{"compound": "KNaNi2O4", "space_group": "C2/m", "method": "r2SCAN+U", "density ρ [g/cm^3]": 4.69, "energy relative to competing phases [meV atom⁻¹]": 32}
{"compound": "Li3Be3As2P", "space_group": "P4/nmm", "method": "HSE", "calculated bandgap energy [eV]": 1.55}
{"compound": "LiAlGe6", "space_group": "P-1", "method": "HSE", "calculated bandgap energy [eV]": 0.57}
{"compound": "CaNi2O3(O2)", "space_group": "Pmmn", "method": "r2SCAN+U", "bulk modulus [GPa]": 100}